We ran r2SCAN meta-GGA on NaLiAu2Ge2 [Imm2] and found that its density is 8.30 g/cm³, its energy above competing phases is 6 meV/atom, its cohesive energy is 3.22 eV/atom and its states at Fermi level is 0.25 per eV per atom.

We ran r2SCAN meta-GGA on Mg₃WO₆ (magnesium tungsten oxide) [R3̄] and found that its formation energy is -2.75 eV/atom.

We ran r2SCAN meta-GGA on GeO₃Zn ilmenite and found that its density is 6.24 g/cm³, its energy above competing phases is 16 meV/atom and its cohesive energy is 4.50 eV/atom.

We ran r²SCAN+rVV10 on SnBi₂Se (tin bismuth selenide) [R3̄m] and found that its formation energy is -0.06 eV/atom.

We ran r2SCAN meta-GGA on SrPdAs (strontium palladium arsenide) [P6₃/mmc] and found that its formation energy is -1.08 eV/atom.

We ran DFT (PBEsol) on ordered Ga₀.₅Al₀.₅Sb [R3m] and found that its volume is 28.9 Å³/atom.

When CdGa₂GeN₄ [I4̄2m] is calculated with DD-r²SCANH with spin-orbit coupling, the excess of the least direct gap over the band gap by DD-r2SCANH is 0.00 eV.

When HfCuSi₂ (hafnium copper silicide) [P4/nmm] is calculated with DFT (PBEsol), the net magnetic moment is 0.00 μB/atom.

When AcGaO₃ (actinium gallium oxide) [Pm3̄m] is calculated with HSE06 hybrid DFT, the calculated least direct gap is 5.13 eV, the density is 9.40 g/cm³ and the energy above competing phases is -5 meV/atom.

We ran HSE06 hybrid DFT on PtIn₇Se₂₀ (platinum indium selenide) [P1] and found that its calculated least direct gap is 1.24 eV.

When GaMg₂N₄Sb [Pmn2₁] is calculated with r2SCAN meta-GGA, the net magnetic moment is 0.00 μB/atom.

We ran r²SCAN+rVV10 on a (2 1 0) slab of antiperovskite OPbSr₃ and found that its surface energy is 0.98 J/m2.

We ran r2SCAN meta-GGA on SrSn₃ intermetallic [R3̄m] and found that its surface energy of the lowest termination of the easiest face is 0.34 J/m² and its work function of the lowest termination of the easiest face is 3.30 eV.

When interstitial Si in gadolinium aluminum garnet (Al₅Gd₃O₁₂) is calculated with r2SCAN meta-GGA, the binding energy of one added Si atom is -7.44 eV, the volume that one added Si atom takes up is 30.4 Å³ and the change of the cell's net moment with one Si atom added is 0.00 μB.

When InS (indium sulfide) [P6₃/mmc] is calculated with HSE06+D3, the calculated band gap is 1.70 eV. Measurements on InS (β, orthorhombic, Pnnm) find a band gap of 2.07 eV (indirect).

When BaO₆Sb₂ [P3̄1m] is calculated with HSE06 hybrid DFT, the calculated band gap is 4.83 eV.

When LaNi₃CuZn intermetallic [P2/m] is calculated with r2SCAN meta-GGA, the shear modulus is 53 GPa and the Young's modulus is 138 GPa.

We ran r2SCAN meta-GGA on Ba₇MgO₃₂Sr₈ [P1] and found that its density is 4.90 g/cm³, its energy above competing phases is 57 meV/atom and its cohesive energy is 4.56 eV/atom.

We ran r2SCAN meta-GGA on Fe₃B₂ (iron boride) [P4/mbm] and found that its bulk modulus is 235 GPa.

When Ta₂₆Cu intermetallic [Im3̄m] (no spin) is calculated with r2SCAN meta-GGA, the formation energy is 0.03 eV/atom.

We ran HSE06+D3 on ordered Ga₀.₇₅Al₀.₂₅N [Pm] and found that its net magnetic moment is 0.00 μB/atom.

We ran r2SCAN meta-GGA on Cu2InGaSe4 [I-42m] and found that its net magnetic moment is 0.00 μB/atom.

When Al₂₄C₂₄OZr₆ [P31m] (no spin) is calculated with r2SCAN meta-GGA, the formation energy is -0.38 eV/atom.

When AsMg₂P₃Si₂ [C2] is calculated with r2SCAN meta-GGA, the volume is 21.4 Å³/atom.